{"formula": "zinc-blende GaAs", "sg": "F-43m", "case": "interstitial Al, charge +3", "xc": "PBEsol (partly with r2SCAN force constants) + T-matrix", "remark": "not checked against measurements; the defect's scattering is probably a little low; a weak resonance can come from the cell's size", "resonance frequency for phonon scattering [THz]": 3.9}
{"formula": "wurtzite AlN", "case": "Co substitutional on Al, net charge: -1, number of unpaired electrons: 3", "xc": "HSE06 (partly with r2SCAN force constants) + T-matrix", "remark": "not checked against measurements; the defect's scattering is probably a little low; a weak resonance can come from the cell's size; leaves out scattering by the defect's spin or reorientation", "resonance frequency for phonon scattering [THz]": 5.0}
{"formula": "3C-SiC", "sg": "F-43m", "case": "Li on C's site, charge +3, Li relaxed off the site, like an interstitial beside a vacancy", "xc": "r2SCAN + T-matrix", "remark": "not checked against measurements; the defect's scattering is probably a little low; a weak resonance can come from the cell's size", "resonance frequency for phonon scattering [THz]": 5.5}
{"formula": "wurtzite ZnO", "sg": "P63mc", "case": "As substitutional on O, defect charge of -1", "xc": "r2SCAN + T-matrix", "remark": "not checked against measurements; the defect's scattering is probably a little low; a weak resonance can come from the cell's size", "resonance frequency for phonon scattering [THz]": 1.9}
{"formula": "zinc-blende InP", "sg": "F-43m", "case": "C on P's site, charge -1", "xc": "HSE06 (partly with r2SCAN force constants) + T-matrix", "remark": "not checked against measurements; the defect's scattering is probably a little low; a weak resonance can come from the cell's size", "resonance frequency for phonon scattering [THz]": 3.1}
{"formula": "Si-I", "case": "substitutional Te atom, defect charge of +2", "xc": "PBEsol (partly with r2SCAN force constants) + T-matrix", "remark": "not checked against measurements", "resonance frequency for phonon scattering [THz]": 2.4}
{"formula": "zinc-blende InAs", "sg": "F-43m", "case": "Si interstitial defect, defect charge of +2", "xc": "HSE06 (partly with r2SCAN force constants) + T-matrix", "remark": "not checked against measurements; the defect's scattering is probably a little low; a weak resonance can come from the cell's size", "resonance frequency for phonon scattering [THz]": 2.8}
{"formula": "β-Si3N4", "sg": "P63/m", "case": "interstitial O, charge -2", "xc": "PBEsol (partly with r2SCAN force constants) + T-matrix", "remark": "not checked against measurements; the defect's scattering is probably a little low; a weak resonance can come from the cell's size; this method makes the pure crystal's conductivity far too high", "resonance frequency for phonon scattering [THz]": 5.1}
{"formula": "ZnInGaO4", "sg": "R3m", "case": "W on In's site, ordered model, charge +3", "xc": "r2SCAN + T-matrix", "remark": "not checked against measurements; the defect's scattering is probably a little low; a weak resonance can come from the cell's size; the change in the bonds probably reaches beyond the atoms calculated; the real, disordered material conducts heat much less well", "resonance frequency for phonon scattering [THz]": 1.6}
{"formula": "zinc-blende BP", "sg": "F-43m", "case": "Ti on B's site, charge +1, Ti relaxed off the site", "xc": "HSE06 (partly with r2SCAN force constants) + T-matrix", "remark": "not checked against measurements; from a small supercell, whose images affect the defect strongly", "resonance frequency for phonon scattering [THz]": 4.8}
{"formula": "rutile SnO2", "sg": "P42/mnm", "case": "H on O's site, charge +1", "xc": "r2SCAN + T-matrix", "remark": "not checked against measurements; the defect's scattering is probably a little low; a weak resonance can come from the cell's size; rough, as a distortion around the defect is nearly unstable", "resonance frequency for phonon scattering [THz]": 2.0}
{"formula": "cubic C", "sg": "Fd-3m", "case": "substitutional vanadium atom, q = +1, with off-site relaxation of the vanadium atom", "xc": "r2SCAN + T-matrix", "remark": "not checked against measurements", "resonance frequency for phonon scattering [THz]": 8.9}
{"formula": "c-In2O3", "case": "Fe interstitial defect, net charge: +2, number of unpaired electrons: 4", "xc": "HSE06 (partly with r2SCAN force constants) + T-matrix", "remark": "not checked against measurements; the defect's scattering is probably a little low; a weak resonance can come from the cell's size; leaves out scattering by the defect's spin or reorientation; rough, as an atom is too loosely held to be harmonic; rough, as it relaxed to another structure than r2SCAN's; that move may be an artifact of one k-point", "resonance frequency for phonon scattering [THz]": 1.2}
{"formula": "wurtzite GaN", "case": "Si interstitial defect, defect charge of +4", "xc": "PBEsol (partly with r2SCAN force constants) + T-matrix", "remark": "not checked against measurements; the defect's scattering is probably a little low; a weak resonance can come from the cell's size", "resonance frequency for phonon scattering [THz]": 2.7}
{"formula": "sapphire (Al2O3)", "case": "Ga substitutional on Al, q = -2, with off-site relaxation of the gallium atom", "xc": "PBEsol (partly with r2SCAN force constants) + T-matrix", "remark": "not checked against measurements; the defect's scattering is probably a little low; a weak resonance can come from the cell's size", "resonance frequency for phonon scattering [THz]": 3.0}
{"formula": "zinc-blende GeSi", "case": "Sb substitutional on Si, ordered cell, defect charge +1", "xc": "HSE06 (partly with r2SCAN force constants) + T-matrix", "remark": "not checked against measurements; the real, disordered material conducts heat much less well", "resonance frequency for phonon scattering [THz]": 2.3}
{"formula": "Ge-I", "case": "substitutional Pd atom, neutral charge state", "xc": "r2SCAN + T-matrix", "remark": "not checked against measurements; the change in the bonds probably reaches beyond the atoms calculated; rough, as its electronic state depends on the k-points; rough, as an atom is too loosely held to be harmonic; rough, as its distortion may be an artifact of one k-point", "resonance frequency for phonon scattering [THz]": 0.69}
{"formula": "cubic BAs", "case": "Co substitutional on B, net charge: -1, number of unpaired electrons: 3", "xc": "PBEsol (partly with r2SCAN force constants) + T-matrix", "remark": "not checked against measurements; leaves out scattering by the defect's spin or reorientation; from a small supercell, whose images affect the defect strongly", "resonance frequency for phonon scattering [THz]": 3.4}
{"formula": "BN", "sg": "F-43m", "case": "As on B's site, neutral", "xc": "r2SCAN + T-matrix", "remark": "not checked against measurements", "resonance frequency for phonon scattering [THz]": 6.7}
{"formula": "B1 MgO", "case": "Fe interstitial defect, net charge: +2, number of unpaired electrons: 4", "xc": "r2SCAN + T-matrix", "remark": "not checked against measurements; the defect's scattering is probably a little low; a weak resonance can come from the cell's size; leaves out scattering by the defect's spin or reorientation; rough, as an atom is too loosely held to be harmonic", "resonance frequency for phonon scattering [THz]": 1.7}